Simulation summary

crystal & symmetry & case & functional & result \\
\hline
AgCd$_2$InS$_4$ & I$\bar{4}$2m, tetragonal & - & r2SCAN+D3(BJ) & E$_f$ -0.74 eV/atom \\
InAl2BN4 & P-42m & +2% biaxial strain in the (001) plane & HSE06 & computed band gap E$_g$ 3.08 eV \\